gaseous HfCl3(NHtBu), name: (tert-butylamido)trichlorohafnium by binary-encounter-Bethe (BEB) theory on Hartree-Fock orbitals with an ωB97M-V threshold (remark: not checked against measurements; Hartree-Fock's electronic state may differ from DFT's) -> peak total electron-impact ionisation cross-section 24.6 Å², electron energy at which the ionization cross section peaks 75 eV
gas-phase reaction GaMe3(PMe3) → GaMe3 + PMe3 by ωB97M(2)//PBE0-D3(BJ) (remark: this method missed its lab check) -> bond strength as the dissociation enthalpy at T = 298 K 72.1 kJ/mol
gaseous benzotriazole, C atom (bonded to H and 2 C; C-C 1.38 to 1.40 Å), one molecule in free space by HSE06 ΔSCF on r2SCAN+rVV10 geometries -> C 1s core-electron binding energy (CEBE) relative to vacuum after calibration to a single measured line 290.62 eV, C 1s binding energy shift relative to C bonded to 4 H in gas-phase CH4 -0.22 eV
α-quartz SiO2 (space group #154), v_{Si}–F_{O} pair, charge -3, C1 symmetry, local vibrational mode: the only one found about its light atoms, mainly a stretch of Si-F, in a phonon gap by HSE06 at r2SCAN's lattice (remark: its lab check passed, but had no case like this; further local modes may be missing) -> harmonic wavenumber ν̃ 979 cm^-1